Calculated properties

formula & system & method & remark & core-level C 1s binding-energy shift (relative to C bonded to O and 2 C in gaseous Hacac, C-O 1.25 Å, C-C 1.43 to 1.50 Å) [eV] \\
\hline
a-HfO2 with OH coverage of 6.7 nm⁻² & C atom (bonded to O and 2 C; one of 2 alike) of intact adsorbed acetylacetone (enol), adsorbate coverage of 0.84 per nm² & HSE06 ΔSCF on r2SCAN+rVV10 geometries & not checked against measurements; one small patch, and a learned potential made the glass; less sure, as electrons probably drifted into a level that the hole pulls down & -0.45 \\